Computed values

r²SCAN predicts that V<sub>2</sub>AuC (R-3m, No. 166) has a density of 10.40 g/cm³, a mean distance to the nearest neighbour of 2.207 Å, a lattice constant a of 2.942 Å, a lattice constant c of 19.87 Å and a mean distance from the Au site to its 12 nearest neighbours of 2.881 Å.
r²SCAN predicts that VCrB (Ima2, No. 46) has a density of 6.414 g/cm³, a mean distance to the nearest neighbour of 2.199 Å, a lattice constant a of 4.332 Å, a lattice constant b of 5.219 Å, a lattice constant c of 5.210 Å and a mean distance from Cr to its 15 nearest neighbours of 2.563 Å.
r²SCAN gives RhPt (R-3m, No. 166) a density of 17.05 g/cm³, a mean distance to the nearest neighbour of 2.732 Å, a lattice constant a of 2.744 Å, a lattice constant c of 13.36 Å and a shortest distance from Rh to another atom of 2.732 Å.
r²SCAN predicts that Ti<sub>3</sub>Ru (Fm-3m, No. 225) (remark: doubtful: the cells may be in different spin or electronic states, so their differences needn't come from the stated change) has a density of 6.594 g/cm³, a mean distance to the nearest neighbour of 2.715 Å, a lattice constant a of 6.270 Å and a mean distance from the Ru site to its 8 nearest neighbours of 2.715 Å.
HSE predicts that CsKRbLaI<sub>6</sub> (R3, No. 146) has a density of 3.429 g/cm³, a mean distance to the nearest neighbour of 3.333 Å, a lattice constant a of 8.968 Å, a lattice constant c of 24.15 Å, a mean distance from Rb to its 6 nearest neighbours of 3.750 Å and a mean distance from K to its 6 nearest neighbours of 3.574 Å.
r²SCAN gives Li<sub>2</sub>InO<sub>2</sub>F (P-3m1, No. 164) a density of 4.901 g/cm³, a mean distance to the nearest neighbour of 2.142 Å, a lattice constant a of 3.124 Å, a lattice constant c of 7.206 Å and a mean distance from the In site to its 6 nearest neighbours of 2.179 Å.
r²SCAN predicts that BaSrSn2S4 (P2/m) has a density of 4.410 g/cm³, a mean distance to the nearest neighbour of 2.991 Å, a lattice constant a of 7.406 Å, a lattice constant b of 4.285 Å, a lattice constant c of 7.433 Å and a β of the conventional cell of 109.5 °.
r²SCAN predicts that CGe<sub>2</sub>Si<sub>5</sub> (P3m1, No. 156) has a density of 3.348 g/cm³, a mean distance to the nearest neighbour of 2.226 Å, a lattice constant a of 3.713 Å, a lattice constant c of 12.37 Å and a mean distance from the C site to its 4 nearest neighbours of 2.174 Å.
HSE predicts that HgAs<sub>2</sub>S<sub>4</sub> (C2/m, No. 12) has a density of 4.658 g/cm³, a mean distance to the nearest neighbour of 2.287 Å, a lattice constant a of 14.75 Å, a lattice constant b of 3.729 Å, a lattice constant c of 14.13 Å and a β of the conventional cell of 118.6 °.
r²SCAN predicts that In<sub>2</sub>Ga<sub>5</sub>N<sub>4</sub>As<sub>3</sub> (Cm, No. 8) has a density of 6.096 g/cm³, a mean distance to the nearest neighbour of 2.096 Å, a lattice constant a of 15.70 Å, a lattice constant b of 3.604 Å, a lattice constant c of 8.884 Å and a β of the conventional cell of 111.4 °.
r²SCAN gives Au3AsTe4 (I-42m) a density of 7.960 g/cm³, a mean distance to the nearest neighbour of 2.706 Å, a lattice constant a of 6.280 Å, a lattice constant c of 12.44 Å and a mean distance from the Au site to its 4 nearest neighbours of 2.707 Å.
HSE gives ZrMnCoGe (F-43m, No. 216) (biaxially strained by +3% in the (001) plane) a density of 8.249 g/cm³, a mean distance to the nearest neighbour of 2.630 Å, a shortest distance from Zr to its first shell of neighbours of 2.630 Å, a longest distance from Zr to its first shell of neighbours of 2.630 Å and a strain normal to the (001) plane of -1.733 %.